First-principles data

With LDA, we obtain for a Ge atom occupying a Ga lattice site (Ge(Ga)) in tetragonal La2Ag3GaAl4 in #115 (on 1 of 4 sublattice sites) a density of states N(E) averaged over approximately EF ± 0.4 eV of 0.459 states/eV per atom.
With r2SCAN, we obtain for a neutral U vacancy in UWB4 in Cmmm (24-atom cell) a density of states N(E) averaged over approximately EF ± 0.4 eV of 0.415 states/eV per atom, a spin polarization ratio near the Fermi energy of 36.69 % and a max. atomic spin moment ms of 1.599 μB.
With BEEF-vdW, we obtain for a neutral Ti antisite on the Zr site (Ti(Zr)) (site 1 of 2) in rhombohedral Ti2Zr2MoC5 in #160 (supercell size: 40 atoms) a density of states N(E) averaged over approximately EF ± 0.4 eV of 0.265 states/eV per atom.
Calculations on tetragonal Hf3FeRh2 in #123 with PBEsol+DMFT yield a largest lasting magnetic moment of any d shell in the paramagnetic regime of 0.619 μB, a max. d-shell μ_inst of 1.760 μB and a quasiparticle mass enhancement of 1.463.
Calculations on trigonal Ni7Cu2(11-20) in #162 (8.5 Å slab) with HSEsol yield a theoretical VBM–CBM gap of 0.0 eV.
With r2SCAN+SOC, we obtain for a neutral Pd antisite on the Ta site (Pd(Ta)) in rhombohedral Ta2PdC in #166 (28-atom supercell, referenced to the pure elements) a formation energy of 1.8 eV.
Calculations on the (10-10) surface of WCoGe in P-62m (20.7 Å film) with HSE06 yield an electron work function of 4.4 eV.
With r2SCAN, we obtain for orthorhombic CaMgN12 in #22 (remark: doubtful) an orientationally averaged effective hole mass (harmonic average) of 4.025 m₀.